Computed values

Task: estimate the HSE06 result for HfW2O8 (P2/c).
Answer: E_f -2.48 eV per atom

Q: What does r2SCAN give for Hf15CdSi16 (Cm, no. 8)?
A: The E_f is -0.74 eV per atom.

Q: What does r2SCAN+U give for MgCoGe2O6 (C2/c, no. 15)?
A: The E_f is -2.06 eV per atom.

Task: estimate the r2SCAN+rVV10 result for Cs2SiSe4 (C2/m, no. 12).
Answer: E_f -1.04 eV per atom

Q: What does r2SCAN+rVV10 give for Ge2SiAs3 (C2/m)?
A: The E_f is -0.07 eV per atom.

Q: What does r2SCAN give for TaNb2Ru3 (Pmma, no. 51)?
A: The E_f is -0.35 eV per atom.

Q: What does r2SCAN+rVV10 give for ScAsTe (P4/nmm)?
A: The E_f is -1.12 eV per atom.

Q: What does r2SCAN give for CaMg31Ru32P32 (Cm, no. 8)?
A: The E_f is -0.70 eV per atom.